Simulation summary

Si3N4 on the polar faces of GaN, Ga atom (bonded to 3 N at 1.86 to 1.88 Å; 0.0 Å from the defect's centre; 1.1 Å into the GaN from the interface at the Ga face (0001) of GaN) at a Ga dangling bond (backed by three N) (charge +1; 1.1 Å into the GaN from the interface at the Ga face (0001) of GaN) in a stack by HSE06 ΔSCF (remark: atoms' shifts narrowly missed their lab check; one small model of the interface) => Ga 2p XPS peak shift towards higher binding energy from the mean peak position inside defect-free GaN 1.34 eV
alpha-GaN, pair made of aluminum at the gallium position and a gallium vacancy (AlGa–VGa), charge -3, atom: Ga with 4 N at 1.85 to 1.99 Å, 3.1 Å from the defect by r2SCAN ΔSCF (remark: such values missed their lab check, which had only other elements) => Ga 2p core-level shift relative to the perfect crystal -1.42 eV, initial-state term of ΔEB(Ga 2p) (defective minus perfect crystal) -1.43 eV, final-state contribution to the Ga 2p core-level shift relative to the perfect crystal 0.01 eV
low-density a-InGaZnO₄ model with ρ = 5.24 g·cm⁻³, Ga atom (neighbours O at 1.91, 1.92, 1.95 and 2.12 Å; H at 1.57 Å; nearest metal Zn at 2.89 Å; 1.57 Å from the defect) at an O vacancy holding one H (charge -1; as H on metal; the missing O was bonded to 2 Ga and 1 Zn; nearest metals Zn at 1.5 Å, Ga at 1.7 Å, Ga at 2.1 Å, In at 3.3 Å and In at 3.8 Å) by r2SCAN ΔSCF (remark: not checked against measurements; a learned potential made the glass; metals trap two of the electrons, and in HSE06 such forms are almost never as stable as charge +1; without the cell's charged background, about 0.2 eV higher per unit of positive charge) => Ga 2p BE shift vs. mean Ga BE of the defect-free film -0.38 eV
ZB GaAs, arsenic–gallium divacancy (VAs–VGa), charge 0, atom: Ga with 3 As at 2.39 to 2.40 Å, 3.0 Å from the defect by r2SCAN ΔSCF (remark: such values missed their lab check, which had only other elements; one k-point can split like atoms by about 0.3 eV; less sure, as charge may have moved towards the hole) => Ga 2p core-level shift relative to the perfect crystal 0.64 eV, final-state contribution to the Ga 2p core-level shift relative to the perfect crystal -0.04 eV
wurtzite AlN in P63mc, Ga on Al's site next to a vacancy of N, charge -1, atom: Ga with 3 N at 2.01 to 2.04 Å, part of the defect by r2SCAN ΔSCF (remark: such values missed their lab check, which had only other elements) => Ga 2p binding energy minus that of gallium substituting for aluminum in charge state 0 -1.42 eV, initial-state component of the Ga 2p XPS chemical shift, referenced to gallium substituting for aluminum in the 0 charge state -0.95 eV, final-state component of the Ga 2p CLS (vs. Ga_Al with q = 0) -0.47 eV
amorphous In-Ga-Zn oxide (In:Ga:Zn = 3:1:1), Ga atom (neighbours O at 1.86, 1.87, 1.94 and 1.96 Å; H at 1.67 Å; nearest metal Ga at 3.07 Å; 1.67 Å from the defect) at interstitial H (charge -1; as H on metal; nearest metals Ga at 1.7 Å, In at 1.8 Å, Zn at 2.7 Å, In at 3.2 Å and In at 3.3 Å) by r2SCAN ΔSCF (remark: not checked against measurements; a learned potential made the glass; usually not the lowest form at this charge; without the cell's charged background, about 0.2 eV higher per unit of positive charge) => Ga 2p BE shift vs. mean Ga BE of the defect-free film -0.35 eV
Al2O3 on cation-terminated In0.5Ga0.5As(001), Ga atom (bonded to 3 As at 2.39 to 2.42 Å; 3.1 Å from the defect's centre; 6.1 Å into the In0.5Ga0.5As from the interface) at an As vacancy (charge +1; 7.9 Å into the In0.5Ga0.5As from the interface) in a stack by r2SCAN ΔSCF on HSE06 geometries (remark: atoms' shifts narrowly missed their lab check; one small model of the interface; the alloy is an ordered stand-in) => Ga 2p binding energy shift with respect to the same atom without the defect 0.65 eV
zinc blende GaP, phosphorus self-interstitial (Pᵢ), charge +1, atom: Ga with 3 P at 2.22 to 2.26 Å, 2.2 Å from the defect by PBEsol ΔSCF on r2SCAN geometries (remark: such values missed their lab check, which had only other elements) => Ga 2p core-level shift relative to the perfect crystal 0.54 eV
amorphous In-Ga-Zn-O (In:Ga:Zn = 5:1:6), Ga atom (neighbours O at 1.82, 1.82, 1.84 and 1.88 Å; nearest metal Zn at 3.15 Å), defect-free quenched configuration #4 by r2SCAN ΔSCF (remark: not checked against measurements; a learned potential made the glass) => Ga 2p BE shift vs. mean Ga BE of the defect-free film 0.05 eV
am-Ga₂O₃, Ga atom (neighbours O at 1.85, 1.86 and 1.88 Å; H at 1.59 Å; nearest metal Ga at 3.03 Å; 1.59 Å from the defect) at an O vacancy holding one H (charge -1; as H on metal; the missing O was bonded to 3 Ga; nearest metals Ga at 1.3 Å, Ga at 1.8 Å, Ga at 2.5 Å, Ga at 3.0 Å and Ga at 3.1 Å) by r2SCAN ΔSCF (remark: not checked against measurements; a learned potential made the glass; metals trap two of the electrons, and in HSE06 such forms are almost never as stable as charge +1; without the cell's charged background, about 0.2 eV higher per unit of positive charge) => Ga 2p BE shift vs. mean Ga BE of the defect-free film 0.19 eV
amorphous In-Ga-Zn oxide (In:Ga:Zn = 1:3:6), Ga atom (neighbours O at 1.82, 1.84 and 1.86 Å; H at 1.67 Å; nearest metal Zn at 2.96 Å; 1.67 Å from the defect) at an O vacancy holding one H (charge -1; as H on metal; the missing O was bonded to 1 In, 1 Ga and 2 Zn; nearest metals Ga at 1.9 Å, Zn at 2.0 Å, Zn at 2.3 Å, In at 2.9 Å and Zn at 3.5 Å) by LAK ΔSCF on r2SCAN geometries (remark: not checked against measurements; a learned potential made the glass; it may ionize in a larger cell; metals trap two of the electrons, and in HSE06 such forms are almost never as stable as charge +1; without the cell's charged background, about 0.2 eV higher per unit of positive charge) => Ga 2p BE shift vs. mean Ga BE of the defect-free film 0.33 eV
Si₃N₄ on the polar planes of Al₀.₂₅Ga₀.₇₅N, Ga atom (bonded to 4 N at 1.93 to 1.96 Å; 0.8 Å into the Al0.25Ga0.75N from the interface at the metal face (0001) of Al0.25Ga0.75N) in a stack by HSE06 ΔSCF (remark: atoms' shifts narrowly missed their lab check; one small model of the interface) => Ga 2p XPS peak shift toward higher binding energy from the average position inside the Al₀.₂₅Ga₀.₇₅N 0.10 eV
rutile SnO2 in P42/mnm, Ga on Sn's site next to Ta on Sn's site, charge 0, atom: Ga with 6 O at 1.97 to 2.16 Å, part of the defect by HSE06 ΔSCF on r2SCAN geometries (remark: such values missed their lab check, which had only other elements) => Ga 2p binding energy minus that of gallium substituting for tin in charge state -1 0.75 eV
amorphous In-Ga-Zn-O (In:Ga:Zn = 2:1:1), Ga atom (neighbours O at 1.82, 1.83, 1.84 and 1.89 Å; nearest metal Zn at 3.01 Å), defect-free quenched configuration #3 by r2SCAN ΔSCF (remark: not checked against measurements; a learned potential made the glass) => Ga 2p BE shift vs. mean Ga BE of the defect-free film -0.20 eV
pseudomorphic Al0.25Ga0.75N on GaN(0001), Ga atom (bonded to 1 H at 1.83 Å and 4 N at 1.99 to 2.04 Å; bonded to the added H; 6.1 Å into the Al0.25Ga0.75N from the interface at the N face (000-1) of GaN) at interstitial H (charge -1; 5.4 Å into the Al0.25Ga0.75N from the interface at the N face (000-1) of GaN) in a stack by r2SCAN ΔSCF on HSE06 geometries (remark: atoms' shifts narrowly missed their lab check; one small model of the interface; the alloy is an ordered stand-in) => Ga 2p binding energy shift with respect to the same atom without the defect -0.72 eV
amorphous In-Ga oxide (In:Ga = 1:1), Ga atom (with a share of the trapped electrons; neighbours O at 1.84, 1.91 and 1.92 Å; nearest metal In at 2.62 Å; 1.52 Å from the defect) at an O vacancy (charge 0; the missing O was bonded to 2 In and 1 Ga; nearest metals Ga at 1.5 Å, In at 1.7 Å, In at 2.7 Å, Ga at 3.1 Å and Ga at 3.2 Å) by r2SCAN ΔSCF (remark: not checked against measurements; a learned potential made the glass) => Ga 2p BE shift vs. mean Ga BE of the defect-free film -0.22 eV
amorphous In-Ga-Zn-O (In:Ga:Zn = 5:1:3), Ga atom (neighbours O at 1.84, 1.85, 1.85 and 1.90 Å; nearest metal Zn at 2.99 Å), defect-free quenched configuration #4 by HSE06 ΔSCF on r2SCAN geometries (remark: not checked against measurements; a learned potential made the glass) => Ga 2p BE shift vs. mean Ga BE of the defect-free film -0.08 eV
commensurately strained In₀.₅Al₀.₅As on (001) In₀.₅Ga₀.₅As, Ga atom (bonded to 4 As at 2.49 Å; 2.2 Å into the In0.5Ga0.5As from the interface) in a stack by r2SCAN ΔSCF on HSE06 geometries (remark: atoms' shifts narrowly missed their lab check; one small model of the interface; the alloy is an ordered stand-in) => Ga 2p XPS peak shift toward higher binding energy from the average position inside the In₀.₅Ga₀.₅As 0.03 eV
amorphous gallium zinc oxide with an atomic Ga:Zn ratio of 1:2, Ga atom (with a share of the trapped electrons; neighbours O at 1.86, 1.88 and 2.12 Å; nearest metal Zn at 2.49 Å; 1.48 Å from the defect) at an O vacancy (charge 0; the missing O was bonded to 1 Ga and 2 Zn; nearest metals Zn at 1.4 Å, Ga at 1.5 Å, Zn at 2.2 Å, Ga at 3.2 Å and Ga at 3.5 Å) by LAK ΔSCF on r2SCAN geometries (remark: not checked against measurements; a learned potential made the glass) => Ga 2p BE shift vs. mean Ga BE of the defect-free film -0.42 eV
amorphous Ga-Zn oxide (Ga:Zn = 1:1), Ga atom (neighbours O at 1.80, 1.82, 1.83 and 1.88 Å; nearest metal Ga at 2.90 Å; 2.25 Å from the defect) at interstitial H (charge +1; as a hydroxyl; nearest metals Ga at 2.2 Å, Zn at 2.4 Å, Zn at 2.5 Å, Zn at 2.6 Å and Ga at 2.7 Å) by r2SCAN ΔSCF (remark: not checked against measurements; a learned potential made the glass; without the cell's charged background, about 0.2 eV higher per unit of positive charge) => Ga 2p BE shift vs. mean Ga BE of the defect-free film 0.73 eV
amorphous indium gallium oxide with an atomic In:Ga ratio of 1:5, nearest metal to an H on metal at an O vacancy holding one H (charge -1; with two electrons trapped on metals) by r2SCAN ΔSCF (remark: not checked against measurements; a learned potential made the glass; without the cell's charged background, about 0.2 eV higher per unit of positive charge; some sites include a lasting rearrangement of the glass; most sites are probably less stable than at charge +1) => avg. ΔBE(Ga 2p) (6 Ga sites, vs. mean Ga BE of the defect-free film) -0.14 eV, min. ΔBE(Ga 2p) (6 Ga sites, vs. mean Ga BE of the defect-free film) -0.38 eV, shift in Ga 2p core-electron binding energy (ΔCEBE) from the Ga average of the film without defects, maximum of 6 gallium sites 0.11 eV
SiO₂ on the polar planes of GaN, Ga atom (bonded to 3 O at 1.80 to 1.83 Å and 1 N at 1.98 Å; 1.2 Å into the amorphous SiO2 from the interface at the N face (000-1) of GaN) in a stack by HSE06 ΔSCF (remark: atoms' shifts narrowly missed their lab check; one small model of the interface; includes this model's interface dipole) => Ga 2p XPS peak shift toward higher binding energy from the average position inside the GaN 0.21 eV
HfZrO4 in Pc, Ga on Hf's site next to Si on Hf's site, polar orthorhombic phase, Hf and Zr in alternate (001) planes, charge -1, atom: Ga with 6 O at 1.93 to 2.07 Å, part of the defect by r2SCAN ΔSCF (remark: such values missed their lab check, which had only other elements) => Ga 2p binding energy minus that of gallium substituting for hafnium in charge state -1 -0.03 eV, initial-state component of the Ga 2p XPS chemical shift, referenced to gallium substituting for hafnium in the -1 charge state -0.08 eV, final-state component of the Ga 2p CLS (vs. Ga_Hf with q = -1) 0.05 eV
amorphous indium gallium oxide with an atomic In:Ga ratio of 2:1, Ga atom (neighbours O at 1.83, 1.87 and 1.88 Å; H at 1.54 Å; nearest metal In at 3.22 Å; 1.54 Å from the defect) at interstitial H (charge -1; as H on metal; nearest metals Ga at 1.5 Å, Ga at 2.6 Å, Ga at 2.9 Å, In at 2.9 Å and In at 3.3 Å) by HSE06 ΔSCF on r2SCAN geometries (remark: not checked against measurements; a learned potential made the glass; usually not the lowest form at this charge; includes a lasting rearrangement of the glass; without the cell's charged background, about 0.2 eV higher per unit of positive charge) => Ga 2p BE shift vs. mean Ga BE of the defect-free film -0.69 eV